First-principles data

HISS predicts that a Si-centred dangling bond with mixed Si₂Ge back-bonding near SiO2 on Si-strained Si0.5Ge0.5(001) (0.8 Å into the Si0.5Ge0.5 from interface 2) (remark: one site in one model; the same calculation in HSE06 failed its lab check on Si and SiC) has a transition level above valence band of Si0.5Ge0.5 (0/-1) of 0.72 eV.
HISS predicts that a vacant Si site near the interface between a pseudomorphic Si0.5Ge0.5 layer and its Si(001) substrate (7.7 Å into the Si0.5Ge0.5 from interface 1, at a site bonded to 2 Ge + 2 Si) (remark: one site in one model; the same calculation in HSE06 missed its lab check) has a transition level above valence band of Si0.5Ge0.5 (0/-1) of 0.54 eV and a transition level above valence band of Si0.5Ge0.5 (-1/-2) of 0.96 eV.
hybrid DFT (HSE06) gives a Si dangling bond backed by two Si and one Ge near the interface of the HfO2/SiO2 stack on Si0.5Ge0.5(001) strained to Si (0.6 Å into the Si0.5Ge0.5 from interface 1, the upper (001) face of Si0.5Ge0.5 against SiO2) (remark: one site in one model; this method failed its lab check on Si and SiC) a transition level above valence band of Si0.5Ge0.5 (0/-1) of 0.30 eV.